Computed values

According to r2SCAN+rVV10, a surface Si atom (bonded to 4 O, and to Cl of the adsorbate; 1.5 Å below the adsorbate-free surface's top heavy atom) beside intact adsorbed AlMe2Cl on dehydrated amorphous SiO2 with strained, exposed Si sites and 1.4 free OH/nm² (coverage = 0.69/nm2) (remark: one small patch, and a learned potential made the glass; the surface is metastable, as it has a lower form; at best metastable, as a reacted form is lower) has a shortest Si–O bond of 1.65 Å, a largest bond length d(Si–O) of 2.05 Å and a substrate–adsorbate bond distance d(Si–Cl) of 2.19 Å.